We ran PBEsol on r²SCAN geometries on slip by 1/2[1-10] on (111) in Rh (Fm-3m) (remark: not checked against measurements) and found that its unstable stacking fault energy (also relaxed sideways) is 522 mJ/m².
We ran r²SCAN+rVV10 on antipolar orthorhombic (Pbca) Hf0.5Zr0.5O2 with La on 6.25% of the cation sites and compensating vacancies on 1.56% of the O sites (clamped to the polar phase's (001) plane at 0% biaxial strain, in its own lowest orientation, one quasi-random Hf15Zr15La2O63 cell) (remark: not checked against measurements) and found that its energy relative to the polar Pca21 film is -8.6 meV per formula unit.
We ran r²SCAN+rVV10 on MoCl5 adsorbed on a full inhibitor layer of ethanol (bound by EtOH → C2H5O* + ½ H2; 4.7 per nm²) on clean copper (111) surface (slab cell with a surface area of 1.48 nm²) (remark: the inhibitors move aside, over an unknown barrier) and found that its shortest distance from the molecule's Cl to the surface's Cu is 2.36 Å, its shortest distance from the molecule's Mo to the surface's Cu is 2.63 Å, its height of the precursor's Mo above the undisturbed layer's top heavy atom is -1.0 Å and its net Bader charge of the adsorbed molecule is -1.38 e.
We ran r²SCAN ΔSCF on an O atom (neighbours Ga at 1.83 Å (which has 4 O), Zn at 1.87 Å (4 O), Zn at 2.05 Å (5 O), Zn at 2.24 Å (5 O); 3.67 Å from the defect) at an O vacancy holding one H (charge -1; as H on metal; the missing O was bonded to 2 In and 1 Zn; nearest metals In at 2.0 Å, In at 2.1 Å, Zn at 2.4 Å, Ga at 2.8 Å and Ga at 2.9 Å) in a-InGaZnO₄ (remark: not checked against measurements; a learned potential made the glass; metals trap two of the electrons, and in HSE06 such forms are almost never as stable as charge +1; without the cell's charged background, about 0.2 eV higher per unit of positive charge) and found that its core-level O 1s binding-energy shift (relative to its element's mean in the defect-free film) is -0.20 eV.
When a surface O atom (bonded to H and Si, and to Hf of the adsorbate; level with the adsorbate-free surface's top heavy atom) beside the adsorbed product of the step O-HfBr3* + NH3 → O-HfBr2(NH2)* + HBr (earlier: HfBr4 binds at O-H and loses Br as HBr) on α-cristobalite SiO2(101) with 4.9 single silanols per nm² (coverage 0.61 per nm²) is calculated with HSE06 ΔSCF on r²SCAN+rVV10 geometries (remark: its lab check passed, but had no case like this; the product may have lower forms), the core-level O 1s binding energy (from the vacuum level of the adsorbate-free surface, calibrated to one measured line) is 539.53 eV and the core-level O 1s binding-energy shift (relative to the substrate's own line) is 1.58 eV.
When Si–N bond cleavage by aqueous OH⁻ in the silicon nitride cluster model Si(NH₂)₂(OH)-NHSiH₃ (1 further explicit water, etchant at 1 mol/L, associative path) is calculated with ωB97M-V/SMD//B3LYP-D4 (remark: this method missed its lab check; with so few waters the separated reactants lie too high, so the etchant seems too reactive; ωB97M-V's Si-N barriers are far below those from measured etch rates), the gas-phase electronic part of the Gibbs energy barrier at 25 °C is 54.7 kJ/mol, the continuum solvation part of the Gibbs energy barrier at 25 °C is -4.6 kJ/mol, the zero-point part of the Gibbs energy barrier at 25 °C is -6.7 kJ/mol, the thermal enthalpy part of the Gibbs energy barrier at 25 °C is -3.5 kJ/mol and the entropic (-TΔS) part of the Gibbs energy barrier at 25 °C is 9.6 kJ/mol.
When an N atom (in C4H12NSi; bonded to 2 C and Si, and to Al of the surface) of reacted SiMe2(NMe2)2 (split into C4H12NSi (on Al and N) and C2H6N (on Al)) on clean (101̄0) surface of AlN (surface concentration Γ = 1.08 nm⁻²) is calculated with r²SCAN ΔSCF on r²SCAN+rVV10 geometries (remark: not checked against measurements; other products may be lower), the core-level N 1s binding-energy shift (relative to N bonded to 2 C and Si in gaseous SiMe2(NMe2)2) is 0.94 eV, the initial-state part of the N 1s shift (relative to N bonded to 2 C and Si in gaseous SiMe2(NMe2)2) is 2.30 eV and the final-state (screening) part of the N 1s shift (relative to N bonded to 2 C and Si in gaseous SiMe2(NMe2)2) is -1.36 eV.
When the isolated neutral Fe–Pb diatomic system (different orbitals for different spins, lowest state found) is calculated with scalar-relativistic Hartree-Fock (remark: unlike r2SCAN's), the net number of unpaired spins (1.2 Å apart) is 6, the net number of unpaired spins (1.3 Å apart) is 6, the net number of unpaired spins (1.4 Å apart) is 6, the net number of unpaired spins (1.5 Å apart) is 6 and the net number of unpaired spins (1.6 Å apart) is 6.